PBE0 predicts that trigonal Ga<sub>3</sub>O<sub>14</sub>Si<sub>2</sub>TaZn<sub>3</sub> (space group No. 150) (cell parameters taken from Zn<sub>3</sub>Al<sub>3</sub>Si<sub>2</sub>TaO<sub>14</sub>) has a theoretical bandgap of 5.5 eV. LAK gives tetragonal As<sub>4</sub>BrClLa<sub>2</sub>O<sub>8</sub> (space group No. 139) a theoretical bandgap of 0.7 eV.